| Formula | System | Theory | Remark | Energy relative to 0.875 perovskite CaTiO3 + 0.25 rock-salt CaO [meV per formula unit] |
|---|---|---|---|---|
| perovskite CaTiO3 supercell of 8 formula units with 1 Ti replaced by Ca and 1 O removed | lowest-energy configuration found, zero stress | HSE06 on r2SCAN+rVV10 geometries | not checked against measurements | 303.6 |